crystal  space group  system  functional  remark  total magnetic moment per atom [μ_B/atom]
NpPd2Ge2  I4/mmm, tetragonal  (100) slab, 8.2 Å thick film  HISS  -  0.92
Ru2Co  P-3m1  (0001) surface, 12.6 Å film  HISS  -  1.54
Fe2CuGa3  P4/mmm, tetragonal  -  BEEF-vdW  -  0.13
TiVO4  P212121  -  DFT (PBEsol)  -  0.17
CsCrTe2  R-3m, rhombohedral  (11-20) slab, 6.2 Å thick film  r2SCAN+rVV10  -  0.75
CrCo5  C2/m, monoclinic  -  PBEsol+SOC  doubtful  0.65
Fe8Pt  I4/mmm, tetragonal  (100) slab, 8.6 Å thick film  DFT (r2SCAN)  -  2.58
Ti6Bi2P  -  thin film exposing the (10-10) face, ≈12-Å-thick layer with the outermost Ti substituted by Sc, indices in the ordered crystal's lattice basis  DFT (r2SCAN)  -  0.23
Co5Ga  C2/m, monoclinic  -  hybrid DFT (HSE06)  -  1.49
TiFe2Al5  I4/mmm, tetragonal  (100) slab, 9.8 Å thick film  r2SCAN+rVV10  -  0.64
KFeAgF6  C2, monoclinic  (100) slab, 11.8 Å thick film  optB88-vdW  -  0.44
Cs2LiFeCl6  -  (110) film, about 14 Å thick  TASK  not the ground state  0.50